First-principles data

| formula | symmetry | system | theory | (0001) out-of-plane strain [%] |
|---|---|---|---|---|
| rhombohedral WS2 | - | -1.5% biaxial strain parallel to (0001) | PBE+D3(BJ) | 0.754 |
| Zn8S7Se | No. 156 | -0.75% biaxial strain parallel to (0001) | DFT-PBE | 0.453 |
| Mo2STe3 | P3m1 | +1% biaxial strain in the (0001) plane | rev-vdW-DF2 | -0.498 |
| hexagonal ZnTe | No. 186 | +1.6% biaxial strain parallel to (0001) | DFT-PBE | -0.781 |
| MgSiPAs | No. 160 | +1.5% biaxial strain parallel to (0001) | DFT-PBEsol | -0.879 |
| Fe3Co2Ni | P-3m1 | +2.25% biaxial strain in the (0001) plane | DFT-PBEsol | -1.246 |
| EuAg5 | No. 191 | +0.5% biaxial strain parallel to (0001) | DFT-PBE | -0.416 |
| In3Ga3Al2As8 | No. 156 | -1.2% biaxial strain parallel to (0001) | DFT-PBE | 0.538 |
| Li3Ni3TeO8 | No. 166 | -1.6% biaxial strain parallel to (0001) | DFT-PBEsol | 0.860 |
| ReSSe | P-3m1 | -2% biaxial strain in the (0001) plane | PBE+D3(BJ) | 2.422 |
| Zr5Sn3Se | No. 193 | -0.8% biaxial strain parallel to (0001) | DFT-PBEsol | 0.512 |
| ZnCdTe2 | No. 160 | +1.5% biaxial strain parallel to (0001) | DFT-PBE | -0.965 |
| Sc3InN4 | R-3m | -0.8% biaxial strain in the (0001) plane | DFT-PBE | 0.380 |
| CdZn3O4 | No. 160 | +1.5% biaxial strain parallel to (0001) | DFT-PBEsol | -1.270 |
| HfSnS4 | P-3m1 | +0.8% biaxial strain in the (0001) plane | PBE+D3(BJ) | -0.450 |
| ZrSiC2 | No. 160 | +3.6% biaxial strain parallel to (0001) | DFT-PBEsol | -1.992 |
| Ge5C7 | No. 156 | -3% biaxial strain parallel to (0001) | rVV10 | 0.298 |
| WMoSe4 | No. 187 | +2.4% biaxial strain parallel to (0001) | PBE+D3(BJ) | -0.917 |
| Co2Cu3 | No. 166 | +1.5% biaxial strain parallel to (0001) | DFT-PBEsol | -0.942 |
| Ca3SnI8 | No. 156 | -0.5% biaxial strain parallel to (0001) | rev-vdW-DF2 | 0.394 |
| MgZn2O3 | No. 156 | +2.25% biaxial strain parallel to (0001) | DFT-PBE | -2.393 |
| hexagonal MnTe | - | +1.6% biaxial strain parallel to (0001) | DFT-PBE | -1.400 |
| FePt2Ni4 | No. 166 | -0.8% biaxial strain parallel to (0001) | DFT-PBE | 0.565 |
| SnMoS2Se2 | P-6m2 | +1% biaxial strain in the (0001) plane | rev-vdW-DF2 | -0.497 |
| MgZn3S4 | P3m1 | -1.5% biaxial strain in the (0001) plane | DFT-PBEsol | 1.021 |
| HfTi3NbN5 | No. 160 | +0.5% biaxial strain parallel to (0001) | DFT-PBE | -0.399 |
| Ta3Nb2VN6 | No. 143 | +1.2% biaxial strain parallel to (0001) | DFT-r2SCAN | -0.500 |
| WVSeTe3 | No. 156 | -1.2% biaxial strain parallel to (0001) | rev-vdW-DF2 | 0.671 |
| Mg2GeO4 | No. 164 | -0.5% biaxial strain parallel to (0001) | DFT-PBE | 0.178 |
| Pb6O | P-31c | -1% biaxial strain in the (0001) plane | DFT-PBEsol | 1.390 |
| Sc5PtSb3 | P63/mcm | +3% biaxial strain in the (0001) plane | DFT-PBE | -1.780 |
| Al2NP | P3m1 | +1% biaxial strain in the (0001) plane | DFT-r2SCAN | -0.496 |